First-principles data

compound; method; log10 of the forward rate constant in s⁻¹ at 200 °C; log10 of the forward rate constant in s⁻¹ at 300 °C; log10 of the forward rate constant in s⁻¹ at 400 °C; log10 of the backward rate constant in site⁻¹ s⁻¹ at 300 °C and unit coverages
H-transfer step from adsorbed CH3NC(CH3)NCH2O to the Cu(111) surface, CH3NC(CH3)NCH2O* → CH3NC(CH3)NCHO* + H*; harmonic transition-state theory on RPBE//rev-vdW-DF2; 6.1; 7.3; 8.2; 1.8